At the r²SCAN level, AgCuGa2Te3S (space group Cm, No. 8) (-1.5% biaxial strain in the (001) plane) shows a softest optical mode frequency at q = 0 (negative if unstable) of 40.30 1/cm.
According to GGA-PBEsol, intermetallic HfNbRuZn (space group I4/mmm, No. 139) (+1.12% shear strain between [001] and [110]) has a softest optical mode frequency at q = 0 (negative if unstable) of 95.57 1/cm.